Calculations on a Zn atom (bonded to 4 O; 3.68 Å from the defect) at an O vacancy (charge 0; the missing O was bonded to 1 In, 1 Ga and 2 Zn; nearest metals Zn at 1.5 Å, Ga at 1.7 Å, In at 1.9 Å, Zn at 2.6 Å and Zn at 3.6 Å) in amorphous In-Ga-Zn-O (In:Ga:Zn = 2:1:2) with HSE06 on r2SCAN geometries (remark: such values missed their lab check; a learned potential made the glass; the sign means little, as η is near 1) yield a ⁶⁷Zn NMR quadrupolar coupling parameter C_Q of -29.7 MHz.

With LAK on r2SCAN geometries, we obtain for a Zn atom (bonded to 4 O; 2.65 Å from the defect) at interstitial H (charge +1; as a hydroxyl; nearest metals Ga at 2.5 Å, Zn at 2.7 Å, Zn at 2.7 Å, In at 2.8 Å and Zn at 2.8 Å) in amorphous InGaZnO4 (cooled at 3 K/ps) (remark: such values missed their lab check; a learned potential made the glass) a ⁶⁷Zn NMR quadrupolar coupling parameter C_Q of -24.4 MHz.

With LAK on r2SCAN geometries, we obtain for a Zn atom (bonded to 5 O; 3.05 Å from the defect) at interstitial H (charge -1; as H on metal; nearest metals Zn at 1.6 Å, Zn at 1.9 Å, Zn at 2.8 Å, Zn at 3.0 Å and In at 3.1 Å) in amorphous In-Ga-Zn-O (In:Ga:Zn = 2:1:3) (remark: such values missed their lab check; a learned potential made the glass; the structure isn't a minimum in HSE06; usually not the lowest form at this charge; the sign means little, as η is near 1) a ⁶⁷Zn NMR quadrupolar coupling parameter C_Q of 34.1 MHz.

Calculations on a Zn atom (bonded to 5 O; 2.68 Å from the defect) at interstitial H (charge -1; as a hydroxyl; nearest metals Zn at 2.5 Å, Zn at 2.6 Å, Zn at 2.7 Å, In at 2.8 Å and Zn at 3.0 Å) in amorphous In-Zn-O with In:Zn = 1:1 with r²SCAN (remark: such values missed their lab check; a learned potential made the glass; it may ionize in a larger cell; metals trap two of the electrons, and in HSE06 such forms are almost never as stable as charge +1; includes a lasting rearrangement of the glass) yield a ⁶⁷Zn NMR quadrupolar coupling parameter C_Q of 23.8 MHz and a ηQ of 0.16.

Calculations on a Zn atom (bonded to 4 O; 3.87 Å from the defect) at an O vacancy holding one H (charge +1; as H on metal; the missing O was bonded to 1 In and 2 Ga; nearest metals Ga at 1.9 Å, Ga at 1.9 Å, In at 2.7 Å, Zn at 3.4 Å and In at 3.5 Å) in amorphous In-Ga-Zn-O (In:Ga:Zn = 1:3:2) with r²SCAN (remark: such values missed their lab check; a learned potential made the glass) yield a ⁶⁷Zn NMR quadrupolar coupling parameter C_Q of -28.1 MHz and a ηQ of 0.36.

With LAK on r2SCAN geometries, we obtain for a Zn atom (bonded to 4 O; 2.39 Å from the defect) at interstitial H (charge +1; as a hydroxyl; nearest metals Zn at 2.4 Å, Zn at 2.4 Å, In at 2.5 Å, Zn at 2.8 Å and In at 2.9 Å) in amorphous In-Ga-Zn-O (In:Ga:Zn = 5:1:6) (remark: such values missed their lab check; a learned potential made the glass) a ⁶⁷Zn NMR quadrupolar coupling parameter C_Q of 14.0 MHz.

With r²SCAN, we obtain for a Zn atom (bonded to 4 O; 3.17 Å from the defect) at interstitial H (charge +1; as a hydroxyl; nearest metals Ga at 2.3 Å, Ga at 2.5 Å, Zn at 2.6 Å, In at 2.7 Å and Zn at 3.2 Å) in amorphous In-Ga-Zn-O (In:Ga:Zn = 2:2:1) (remark: such values missed their lab check; a learned potential made the glass) a ⁶⁷Zn NMR quadrupolar coupling parameter C_Q of 15.3 MHz and a ηQ of 0.17.

Calculations on a Zn atom (bonded to 4 O; 3.64 Å from the defect) at an O vacancy holding one H (charge -1; as H on metal; the missing O was bonded to 3 In and 1 Zn; nearest metals In at 1.9 Å, Zn at 2.3 Å, In at 2.3 Å, In at 2.5 Å and In at 3.7 Å) in amorphous In-Ga-Zn oxide (In:Ga:Zn = 5:1:3) with HSE06 on r2SCAN geometries (remark: such values missed their lab check; a learned potential made the glass; it may ionize in a larger cell; metals trap two of the electrons, and in HSE06 such forms are almost never as stable as charge +1) yield a ⁶⁷Zn NMR quadrupolar coupling parameter C_Q of 21.5 MHz.

Calculations on a Zn atom (bonded to 4 O at 1.92 to 2.03 Å) in amorphous In-Ga-Zn-O (In:Ga:Zn = 1:1:4) (sample 4, generated by quenching, no defect introduced) with LAK on r2SCAN geometries (remark: such values missed their lab check; a learned potential made the glass) yield a ⁶⁷Zn NMR quadrupolar coupling parameter C_Q of 21.5 MHz.

Calculations on a Zn atom (bonded to 5 O; 3.50 Å from the defect) at an O vacancy holding one H (charge -1; as H on metal; the missing O was bonded to 1 Ga and 2 Zn; nearest metals Ga at 1.5 Å, Zn at 1.7 Å, Zn at 1.8 Å, Zn at 2.7 Å and Ga at 3.3 Å) in amorphous In-Ga-Zn-O (In:Ga:Zn = 1:3:6) with LAK on r2SCAN geometries (remark: such values missed their lab check; a learned potential made the glass; metals trap two of the electrons, and in HSE06 such forms are almost never as stable as charge +1; the sign means little, as η is near 1) yield a ⁶⁷Zn NMR quadrupolar coupling parameter C_Q of 13.6 MHz.

With r²SCAN, we obtain for a Zn atom (bonded to 4 O; to 5 O without the defect; 2.90 Å from the defect) at interstitial H (charge -1; as a hydroxyl; nearest metals Ga at 2.4 Å, Ga at 2.4 Å, Ga at 2.5 Å, Ga at 2.5 Å and Ga at 2.6 Å) in amorphous Ga-Zn oxide (Ga:Zn = 2:1) (remark: such values missed their lab check; a learned potential made the glass; metals trap two of the electrons, and in HSE06 such forms are almost never as stable as charge +1) a ⁶⁷Zn NMR quadrupolar coupling parameter C_Q of -15.7 MHz and a ηQ of 0.47.

Calculations on a Zn atom (bonded to 4 O; 3.14 Å from the defect) at interstitial H (charge -1; as a hydroxyl; nearest metals In at 2.6 Å, Zn at 2.6 Å, In at 2.6 Å, In at 2.6 Å and Zn at 2.7 Å) in amorphous In-Ga-Zn-O (In:Ga:Zn = 2:1:1) with HSE06 on r2SCAN geometries (remark: such values missed their lab check; a learned potential made the glass; it may ionize in a larger cell; metals trap two of the electrons, and in HSE06 such forms are almost never as stable as charge +1) yield a ⁶⁷Zn NMR quadrupolar coupling parameter C_Q of 26.5 MHz.

Calculations on a Zn atom (bonded to 4 O; 3.13 Å from the defect) at an O vacancy (charge +2; the missing O was bonded to 4 In; nearest metals In at 2.1 Å, In at 2.2 Å, In at 2.4 Å, In at 2.8 Å and Zn at 3.0 Å) in amorphous In-Zn oxide (In:Zn = 1:2) with r²SCAN (remark: such values missed their lab check; a learned potential made the glass; includes a lasting rearrangement of the glass; the sign means little, as η is near 1) yield a ⁶⁷Zn NMR quadrupolar coupling parameter C_Q of -12.2 MHz and a ηQ of 0.98.

Calculations on a Zn atom (bonded to 4 O; 2.45 Å from the defect) at interstitial H (charge +1; as a hydroxyl; nearest metals Zn at 2.4 Å, Zn at 2.4 Å, Zn at 2.4 Å, Zn at 2.5 Å and Zn at 2.5 Å) in amorphous In-Zn-O with In:Zn = 1:5 with HSE06 on r2SCAN geometries (remark: such values missed their lab check; a learned potential made the glass) yield a ⁶⁷Zn NMR quadrupolar coupling parameter C_Q of 8.1 MHz.

Calculations on a Zn atom (bonded to 4 O; 3.46 Å from the defect) at an O vacancy holding one H (charge +1; as H on metal; the missing O was bonded to 2 In and 2 Zn; nearest metals Zn at 1.9 Å, In at 2.1 Å, In at 2.9 Å, Zn at 3.1 Å and Ga at 3.1 Å) in amorphous In-Ga-Zn-O (In:Ga:Zn = 3:1:2) with LAK on r2SCAN geometries (remark: such values missed their lab check; a learned potential made the glass) yield a ⁶⁷Zn NMR quadrupolar coupling parameter C_Q of -10.7 MHz.

Calculations on a Zn atom (bonded to 4 O; 3.87 Å from the defect) at interstitial H (charge -1; as H on metal; nearest metals Zn at 1.7 Å, In at 2.0 Å, Ga at 2.5 Å, Zn at 3.0 Å and In at 3.1 Å) in amorphous In-Ga-Zn-O (In:Ga:Zn = 4:2:3) with r²SCAN (remark: such values missed their lab check; a learned potential made the glass; usually not the lowest form at this charge; includes a lasting rearrangement of the glass) yield a ⁶⁷Zn NMR quadrupolar coupling parameter C_Q of 22.2 MHz and a ηQ of 0.59.

Calculations on a Zn atom (bonded to 5 O at 1.92 to 2.33 Å) in amorphous In-Ga-Zn-O (In:Ga:Zn = 1:1:2) (sample 3, generated by quenching, no defect introduced) with LAK on r2SCAN geometries (remark: such values missed their lab check; a learned potential made the glass) yield a ⁶⁷Zn NMR quadrupolar coupling parameter C_Q of -37.0 MHz.

Calculations on a Zn atom (neighbours O at 1.96, 1.96 and 2.08 Å; H at 1.67 Å; nearest metal Zn at 2.76 Å; 1.67 Å from the defect) at an O vacancy holding two H (charge +2; as one H on metal and a hydroxyl; the missing O was bonded to 1 In and 3 Zn; nearest metals Zn at 2.0 Å, Zn at 2.3 Å, Zn at 2.4 Å, In at 2.4 Å and Zn at 3.2 Å) in amorphous In-Zn-O with In:Zn = 1:3 with HSE06 on r2SCAN geometries (remark: such values missed their lab check; a learned potential made the glass) yield a ⁶⁷Zn NMR quadrupolar coupling parameter C_Q of 17.4 MHz and a ηQ of 0.09.

Calculations on a Zn atom (neighbours O at 1.91, 1.91 and 2.03 Å; H at 1.71 Å; nearest metal Zn at 2.61 Å; 1.71 Å from the defect) at an O vacancy holding two H (charge 0; as two H on metals; the missing O was bonded to 1 Ga and 3 Zn; nearest metals Zn at 1.6 Å, Ga at 1.9 Å, Zn at 1.9 Å, Zn at 3.0 Å and Zn at 3.2 Å) in amorphous Ga-Zn oxide (Ga:Zn = 1:2) with LAK on r2SCAN geometries (remark: such values missed their lab check; a learned potential made the glass) yield a ⁶⁷Zn NMR quadrupolar coupling parameter C_Q of 21.2 MHz and a ηQ of 0.40.